First-principles data

BaSe3 (space group Cmcm), I substituting for Se (5-fold site), 1 in 24 by SevenNet-0 (machine-learned potential) => substitution energy -0.63 eV
(100)-oriented Y8Ti surface (space group #139), 10.4 Å thick film by DFT (LDA) => work function 3.16 eV
(100)-oriented LaPtPdGa2 surface (space group #129), 4.3 Å thick film by hybrid DFT (HSE06) => calculated band gap 0.00 eV
Cd3Zn2SeTe4 (space group Imm2) by r2SCAN+SOC => hole mass (harmonic mean over directions) 0.179 m_e
InGa5TeSeS4 (space group #8) by rev-vdW-DF2 => mean electron mass 0.15 m_e
Rh5Pt (space group P4/mmm), (110) surface, 7.6 Å film by optB86b-vdW => work function 5.46 eV
(010)-oriented SrSiO3 surface (space group #33), 11.3 Å thick film by optB86b-vdW => electron affinity 1.98 eV
Ba2RuAlO6 (space group Fm-3m) by DFT (PBEsol) (remark: not the ground state) => elastic constant C44 124.1 GPa, largest spin moment on one atom 1.459 μB, Poisson's ratio (Hill average) 0.256, longitudinal speed of sound in a polycrystal 6.675 km/s, transverse speed of sound in a polycrystal 3.822 km/s, elastic Debye temperature 550.8 K
ScSeCl (space group #59), 2D slab, N = 3 layers by DFT (LDA) => hole mass (harmonic mean over directions) 0.326 m_e
Hf4Fe, (100)-oriented slab, ~12 Å thick, outermost Hf replaced by Zr by DFT (r2SCAN) => density of states within about 0.2 eV of the Fermi level 0.937 states/eV per atom
Zr2Co3Si5 (space group C2/c) by DFT (PBEsol) => density of states within about 0.4 eV of the Fermi level 0.359 states/eV per atom, spin polarisation near the Fermi level -1.96 %, largest spin moment on one atom 0.276 μB
Ru2NiB2 (space group #127), Pt_Ni center, sublattice concentration 1/8 by DFT (PBEsol) => density of states within about 0.4 eV of the Fermi level 0.635 states/eV per atom